- orthorhombic TiW$_{2}$C$_{2}$ (Immm, orthorhombic): SevenNet-0 (machine-learned potential) Voigt–Reuss–Hill shear modulus 97.00 GPa, VRH-averaged elastic modulus E 258.3 GPa, Poisson's ratio (Hill) 0.331, polycrystalline longitudinal elastic wave velocity v$_{l}$ 5.598 km/s, transverse wave speed c$_{T}$ in a polycrystalline solid 2.811 km/s, θ$_{D}$ from elastic constants 411.2 K
- cubic Rh$_{4}$Sn$_{3}$Pb$_{5}$ (P$\bar{4}$3m, cubic), +2.4% uniaxial strain along [110], other dimensions held: HSEsol+SOC calculated electronic band gap 0.00 eV
- tetragonal MgHfZrPd (P4mm, tetragonal): r²SCAN e-ph resistivity at 300 K (I ∥ ab) 16.09 micro-ohm cm, phonon-limited resistivity along the c axis at 300 K 24.34 micro-ohm cm, electron-phonon coupling constant λ 0.300, electron mean free path at 300 K 9.070 nm
- orthorhombic Cu$_{2}$CdGeS$_{2}$Te$_{2}$ (Fmm2, orthorhombic): SevenNet-l3i5 (machine-learned potential) enthalpy of formation -0.26 eV per atom
- hexagonal CaPd$_{2}$Ga$_{3}$ (P6/mmm, hexagonal): PET-MAD-S 1.6 (machine-learned potential) enthalpy of formation -0.70 eV per atom
- cubic NiPdGaAl (F$\bar{4}$3m, cubic): r²SCAN enthalpy of formation -0.58 eV per atom
- CsBi2F7 (Cmmm), -0.75% uniaxial strain along [001]: DD-RSH-CAM calculated smallest valence-to-conduction band gap at the same k-point 7.274 eV
- monoclinic AlSnGe$_{2}$C$_{3}$N (Pm, monoclinic): AK13 calculated electronic band gap 2.13 eV